{"compound": "Si", "system": "Y substitutional (Y(Si)), 1×10²⁰ cm⁻³ defects in the -1 charge state, Y displaced from the lattice site on relaxation, without phonon–carrier scattering", "method": "HSE06 (partly with r2SCAN force constants) + T-matrix and Boltzmann transport", "remark": "the same calculation in r2SCAN missed its lab check on dopants that give free carriers; from a small supercell, whose images affect the defect strongly; rough, as an atom is too loosely held to be harmonic", "lattice thermal conductivity at 200 K [W/(m K)]": 53.9, "lattice thermal conductivity at 400 K [W/(m K)]": 36.8, "lattice thermal conductivity at 600 K [W/(m K)]": 29.0}
{"compound": "the gas-phase reaction GeMeCl3 → GeCl3 + Me", "method": "PBE0-D3(BJ)", "Ge-C distance to the leaving ligand in the reactant [Å]": 1.919, "total Wiberg-Mayer bond order to the leaving ligand": 0.90, "relaxed force constant of the bond that breaks [N/m]": 278, "Bader charge on the leaving ligand in the reactant [e]": -0.24, "electronic dissociation energy to unrelaxed fragments [kJ/mol]": 361}
{"compound": "polar orthorhombic (Pca21) HfO2 with La on 18.8% of the cation sites and compensating vacancies on 4.69% of the O sites", "system": "stress-free, one quasi-random Hf26La6O61 cell", "method": "DFT (LDA)", "remark": "the polar phase is strongly distorted", "mean static permittivity (at fixed strain)": 23.0, "static permittivity along the long axis a (at fixed strain)": 22.2, "static permittivity along b (at fixed strain)": 22.8, "static permittivity along the polar axis c (at fixed strain)": 24.0}
{"compound": "4H-SiC", "system": "Se on the C site (Se(C)), most stable geometry for each charge state", "method": "hybrid DFT (HSE06)", "remark": "not checked against measurements", "lowest principal value of the elastic dipole (positive if it expands the crystal) (charge +1, Fermi level at the valence band top) [eV]": 16.4, "middle principal value of the elastic dipole (positive if it expands the crystal) (charge +1, Fermi level at the valence band top) [eV]": 21.2, "highest principal value of the elastic dipole (positive if it expands the crystal) (charge +1, Fermi level at the valence band top) [eV]": 22.5}
{"compound": "bare monoclinic-phase HfO2 (-111) substrate", "system": "O atom (in OH; bonded to H, and to Hf of the surface; accepting an H bond from O) of reacted H2O (split into OH (on Hf) and H (on O)), coverage = 0.76/nm2", "method": "r2SCAN ΔSCF on r2SCAN+rVV10 geometries", "remark": "not checked against measurements; other products may be lower", "core-level O 1s binding-energy shift (relative to O bonded to 2 H in gaseous H2O) [eV]": -3.79, "initial-state part of the O 1s shift (relative to O bonded to 2 H in gaseous H2O) [eV]": -0.60, "final-state (screening) part of the O 1s shift (relative to O bonded to 2 H in gaseous H2O) [eV]": -3.19}
{"compound": "H-covered Si(001)-2×1, with one Ge atom just under the site", "system": "reaction Si3H8(g) + H* → SiH3* + Si2H6(g) (exchange with a surface group; the molecule's Si atom gives one of its own H atoms to the leaving group, and takes the surface's) at a surface Si atom, cell cross-section 2.36 nm² parallel to the surface", "method": "HSE06-D3(BJ)//r2SCAN+rVV10", "remark": "not checked against measurements; a higher saddle may lie on the way; a lower path may exist", "activation barrier (from the adsorbed state) [eV]": 1.93, "transition-state energy (relative to the separated reactants) [eV]": 1.27, "reverse barrier (from the adsorbed products) [eV]": 2.04, "overall barrier (largest rise from any state to a later one, desorption included) [eV]": 1.93}
{"compound": "β-Si3N4", "system": "Rh on the Si site (Rh(Si)), spin magnetic moments of 3 and 2 μB in charge states -2 and -3, respectively, metastable in charge state -3", "method": "DFT (r2SCAN)", "remark": "a lower electronic state was found; one charge is never the lowest (negative U); such values missed their lab check", "relaxation energy (charge -2, from the geometry of charge -3) [eV]": 1.65, "relaxation energy (charge -3, from the geometry of charge -2) [eV]": 0.75}
{"compound": "gaseous Pb(NH2)2", "method": "ωB97M-V//PBE0-D3(BJ)", "ground-state spin multiplicity": 1}
{"compound": "CuAl", "space_group": "C2/m, monoclinic", "system": "off-stoichiometric, +0.2 at.% Al, cell angle beta = 125 deg", "method": "r2SCAN + transition-state theory with r2SCAN vibrations", "remark": "this method missed its lab check on diffusion in compounds; leaves out a mechanism that could be faster; a lower path may exist", "Arrhenius activation energy at 300 °C of the net-transport (not tracer) diffusivity of Cu (along a) [eV]": 1.60, "log10 of the net-transport (not tracer) diffusivity of Cu in cm²/s at 100 °C (along a)": -23.9, "log10 of the net-transport (not tracer) diffusivity of Cu in cm²/s at 300 °C (along a)": -16.3, "log10 of the net-transport (not tracer) diffusivity of Cu in cm²/s at 400 °C (along a)": -14.2, "prefactor of the net-transport (not tracer) diffusivity of Cu (along a) [cm²/s]": 0.006, "activation volume of the net-transport (not tracer) diffusivity of Cu (along a) [atomic volumes]": 0.60}
{"compound": "gaseous BH2OC(CF3)(CHC(CF3)(O))", "system": "10 Pa mixed with 100 Pa of N2", "method": "unimolecular rate theory on r2SCAN-D4//PBE0-D3(BJ)", "remark": "the same calculation in ωB97M-V missed its lab check on main-group rates; faster routes may be missing", "log10 of an upper bound on the total one-step unimolecular decomposition rate in s⁻¹ (100 °C)": -8.9, "log10 of an upper bound on the total one-step unimolecular decomposition rate in s⁻¹ (200 °C)": -3.6, "log10 of an upper bound on the total one-step unimolecular decomposition rate in s⁻¹ (300 °C)": -0.1, "log10 of an upper bound on the total one-step unimolecular decomposition rate in s⁻¹ (400 °C)": 2.3, "temperature at which an upper bound on the total one-step unimolecular decomposition rate reaches 0.01 s⁻¹ [°C]": 240}
{"compound": "Ir", "space_group": "Fm-3m", "system": "free-standing 1.16 nm thick (100) film, 6 atomic layers, with 6.7 H atoms/nm² adsorbed in an ordered layer on the top face, 300 K, current along [011]", "method": "PBEsol on rescaled r2SCAN geometries", "remark": "not checked against measurements", "ballistic conductance per width [G₀/nm]": 20.7, "ballistic conductance per cross-sectional area [×10¹⁵ S/m²]": 1.39, "ratio to the bulk's ballistic conductance per area": 0.682, "ratio to the bulk's conductivity (at the same constant relaxation time)": 0.499, "ratio to the clean film's ballistic conductance (along the same crystal direction)": 0.803}
{"compound": "amorphous indium gallium zinc oxide with an atomic ratio of In:Ga:Zn = 2:3:1", "system": "Zn atom (neighbours O at 1.95, 2.00, 2.01 and 2.03 Å; nearest metal Zn at 2.71 Å; 4.12 Å from the defect) at an O vacancy (charge +1; the missing O was bonded to 1 In and 2 Ga; nearest metals Ga at 1.8 Å, In at 2.1 Å, Ga at 2.6 Å, Ga at 3.4 Å and Ga at 3.7 Å)", "method": "DFT (r2SCAN)", "remark": "a learned potential made the glass; this form is never the stable one in HSE06", "net s spin on the atom (in its PAW sphere) [electrons]": 0.003, "net p spin on the atom (in its PAW sphere) [electrons]": 0.001, "net d spin on the atom (in its PAW sphere) [electrons]": 0.000}
{"compound": "amorphous La2Si2O7 network", "system": "reaction La-O + H2O → La-OH + H-O of one molecule with one La-O bond, at one 2.75 Å bond picked for a low transition state, with the attacked La bonded to 8 O, and the leaving O to 1 Si and 2 La at angles of 92° and 98° to the bond, before the molecule comes", "method": "r2SCAN+rVV10", "remark": "a learned potential made the glass", "Bader charge of the attacked La [e]": 2.21, "Bader charge of the leaving O [e]": -1.56}
{"compound": "disordered RuO2 layer on Ru(0001), with 3.8 OH per nm² (a model of ruthenium's native oxide)", "system": "reaction HfCl4 → HfCl3* + Cl* at a full inhibitor layer of aniline (bound by aniline + OH* → C6H6N* + H2O; 3.8 per nm²), 1.57 nm² cell", "method": "optB88-vdW//r2SCAN+rVV10", "remark": "not checked against measurements; its electronic state is in doubt; one patch of a glass that a learned potential made; the top may be a constrained point on the way into the layer", "transition-state energy (relative to the separated reactants) [eV]": 0.80, "shift of the transition-state energy by the inhibitor (inhibited less uninhibited surface, each at its best site) [eV]": 2.65}
{"compound": "Mo", "space_group": "Im-3m, cubic", "system": "1/2⟨111⟩ edge dislocation with an C interstitial, dislocation with b = 1/2⟨111⟩ lying along ⟨112⟩ in the (110) slip plane, defect–image distance 7.7 Å along the line", "method": "DFT (PBEsol)", "distance from C to its nearest atom (in the bulk) [Å]": 1.95, "Löwdin charge of C (in the bulk) [e]": -0.70}
{"compound": "a 4-atom Ir cluster on bare TiC(100)", "system": "unreacted with the surface", "method": "DFT (PBEsol)", "remark": "the same calculation in r2SCAN+rVV10 missed its lab check", "energy of the heaped or upright form less the flat-lying form [eV]": 1.20}